First-principles data

Si(100)-(2×1):H with one H per dimer atom, etch step H(g) → H (on the site's neighbour Si), with the surface's Si-Si parted (the first reaction of H• near the Si-Si back bond of (*Si)2(*SiH)SiH; biaxially strained by +2%), 1.23 nm² supercell
functional: r²SCAN+rVV10
d(Si–H) of the new bond in the product: 1.51 Å